First-principles data

With r²SCAN+U with independent particles and r²SCAN+U's gap, at long wavelengths, we obtain for KNiO2 [C2/m] (gap: own, wavelength: 589, thickness: 500) a long-wave refractive index by independent particles of 2.47 and a long-wave birefringence by independent particles of 0.727.

Calculations on Ag$_{2}$In$_{2}$GeS$_{6}$ [Cc, no. 9] (gap: G0W0, wavelength: 589, thickness: 500) with r²SCAN+rVV10 with independent particles and G0W0's gap, at long wavelengths yield a long-wave refractive index by independent particles of 2.42 and a long-wave birefringence by independent particles of 0.040.

With r²SCAN+rVV10 with independent particles and HSE06's gap, at long wavelengths, we obtain for InCl [Cmcm, no. 63] (gap: HSE06, wavelength: 450, thickness: 500) a long-wave refractive index by independent particles of 2.53 and a long-wave birefringence by independent particles of 0.281.

With r²SCAN with independent particles and HSE06's gap, at long wavelengths, we obtain for Cs$_{3}$NaPd$_{2}$H$_{4}$ [Cmcm, no. 63] (gap: HSE06, wavelength: 589, thickness: 500) a long-wave refractive index by independent particles of 2.30 and a long-wave birefringence by independent particles of 0.441.